Calculated properties

Task: estimate the HSE06 on r2SCAN geometries result for an O atom (bonded to 3 In and 1 Ga; 3.28 Å from the defect) at interstitial H (charge -1; as H on metal; nearest metals In at 1.8 Å, In at 2.1 Å, In at 2.8 Å, Ga at 3.1 Å and In at 3.2 Å) in In-Ga-Zn oxide (amorphous, 2:1:1 metal atomic ratio) (remark: such values missed their lab check; a learned potential made the glass; usually not the lowest form at this charge).
Answer: ¹⁷O quadrupolar coupling constant C_Q 2.65 MHz

Q: What does r2SCAN molecular dynamics give for the recoil ejection of Ru from the surface of initially clean Ru(0001) with 5.3 O atoms added per nm² (outward kick perpendicular to the surface on the Ru atom (9 Ru-Ru plus 2 Ru-O surface bonds, 1.21 Å below the top atom), 0.76 nm² supercell at 0 K, one trajectory after 11.19 eV recoil)?
A: The normal translational energy E$_{n}$ of Ru at time 13.1 fs is 9.17 eV, the normal translational energy E$_{n}$ of Ru at time 24.27 fs is 7.64 eV, the normal translational energy E$_{n}$ of Ru at time 38.78 fs is 6.61 eV, the normal translational energy E$_{n}$ of Ru at time 51.82 fs is 5.58 eV, the normal translational energy E$_{n}$ of Ru at time 69.2 fs is 4.24 eV and the normal translational energy E$_{n}$ of Ru at time 87.2 fs is 3.10 eV.

Q: What does rev-vdW-DF2 give for an ordered monolayer of the silanetriol C8H20O3Si (O-H* + R-Si(OH)3 → O-Si(OH)2R* + H2O, R = octyl) on hydroxylated rutile SnO2(110), with 4.7 terminal OH and 4.7 bridging OH per nm² (3.11 molecules per nm², 2 per cell) (remark: this kind of calculation missed its lab check; sensitive to the slab's thickness; the silanes aren't cross-linked)?
A: The ML thickness (top atom of uncoated substrate to top atom of film, leaving out H) is 7.3 Å.

Q: What does r2SCAN give for a lanthanum–silicon defect pair (La$_{\mathrm{Al}}$–Si$_{\mathrm{Al}}$) in α-Al$_{2}$O$_{3}$ (space group R$\bar{3}$c) (q = -1, point group C1)?
A: The mean Si–O distance (defect Si to 3 O neighbours) is 1.702 Å and the total spin magnetic moment is 0 μ_B.

Q: What does PBEsol ΔSCF on r2SCAN+rVV10 geometries give for a C atom (bonded to 3 H and C; 2.0 Å above the adsorbate-free surface's top heavy atom; one of 2 alike) of intact adsorbed AlEt3 on clean β-Si$_{3}$N$_{4}$(0001) slab (at a coverage of 0.67/nm²) (remark: its lab check passed, but had no case like this; the surface is metastable, as it has a lower form; at best metastable, as a reacted form is lower)?
A: The E$_{B}$(C 1s) (adsorbate-free surface E$_{vac}$ = 0, calibrated to one experimental line) is 290.83 eV.

Q: What does HSE06 on r2SCAN geometries give for an O atom (bonded to 2 Ga and 1 Zn; 2.68 Å from the defect) at interstitial H (charge -1; as H on metal; nearest metals Ga at 1.6 Å, Ga at 2.5 Å, Zn at 2.7 Å, Ga at 2.8 Å and Zn at 3.0 Å) in amorphous Ga-Zn-O with Ga:Zn = 1:1 (remark: such values missed their lab check; a learned potential made the glass; usually not the lowest form at this charge; includes a lasting rearrangement of the glass; the sign means little, as η is near 1)?
A: The ¹⁷O quadrupolar coupling constant C_Q is -5.73 MHz.

Q: What does r2SCAN+rVV10//rev-vdW-DF2 give for the reaction (CH3)3CNH2* → CH3C(CH2)(CH3)NH2* + H* on Rh(111) precovered with 1.9 (EtCp) per nm² (1.57 nm² cell) (remark: the same calculation in rev-vdW-DF2 missed its lab check on clean surfaces' barriers; the slab's lower magnetic state isn't used; the clean surface's cell may differ in width)?
A: The E$_{TS}$(covered) − E$_{TS}$(clean), both relative to the gas phase is 0.52 eV.

Q: What does RPBE give for Hf at the Σ11 (113)[1-10] symmetric tilt grain boundary in fcc Ir (one solute atom per 0.86 nm²) (remark: the same calculation in r2SCAN missed its lab check)?
A: The lowest segregation energy, referenced to a substitutional site in bulk Ir (negative values favour segregation) is -0.32 eV.

Q: What does LAK on r2SCAN geometries give for a Zn atom (bonded to 4 O; 3.44 Å from the defect) at interstitial H (charge -1; as H on metal; nearest metals In at 1.9 Å, In at 2.0 Å, In at 2.9 Å, Zn at 3.1 Å and Zn at 3.4 Å) in amorphous In-Zn-O with In:Zn = 5:1 (remark: such values missed their lab check; a learned potential made the glass; usually not the lowest form at this charge)?
A: The ⁶⁷Zn quadrupolar coupling constant C_Q is -21.5 MHz.

Q: What does HSE06 ΔSCF on r2SCAN geometries give for Sc on Hf's site next to interstitial Cu in monoclinic HfO2 (space group P21/c) (charge 0, atom: Cu with 5 O at 2.00 to 2.25 Å, 1 Sc at 2.44 Å and 2 Hf at 2.65 to 2.82 Å, part of the defect) (remark: such values missed their lab check, which had only other elements)?
A: The Cu 2p XPS chemical shift vs. Cu on the Hf site (q = -3) is 2.58 eV.

Task: estimate the collision-limit rate theory on CCSD(T)//ωB97X-D3(BJ) result for the gas-phase ligand exchange WBr5 + AlCl3 → WBr4Cl + AlBrCl2 (remark: not checked against measurements; no saddle was found, and the real rate may be far lower; strong spin-orbit coupling is left out).
Answer: log10 k$_{∞}$ at 100 °C (upper limit, k$_{∞}$ in cm³ molecule⁻¹ s⁻¹) -10.0, log10 k$_{∞}$ at 200 °C (upper limit, k$_{∞}$ in cm³ molecule⁻¹ s⁻¹) -9.9, log10 k$_{∞}$ at 300 °C (upper limit, k$_{∞}$ in cm³ molecule⁻¹ s⁻¹) -9.8 and log10 k$_{∞}$ at 400 °C (upper limit, k$_{∞}$ in cm³ molecule⁻¹ s⁻¹) -9.8

Task: estimate the r2SCAN ΔSCF result for an O atom (neighbours Zn at 1.88 Å (which has 4 O), Zn at 1.91 Å (4 O), Zn at 1.93 Å (4 O); 2.98 Å from the defect) at an O vacancy (charge 0; the missing O was bonded to 2 In, 1 Ga and 1 Zn; nearest metals In at 2.3 Å, In at 2.4 Å, Zn at 2.5 Å, Ga at 3.0 Å and Zn at 3.2 Å) in In-Ga-Zn oxide (amorphous, 2:1:3 metal atomic ratio) (remark: not checked against measurements; a learned potential made the glass).
Answer: E$_{B}$(O 1s) − ⟨E$_{B}$(O 1s, defect-free film)⟩ -0.67 eV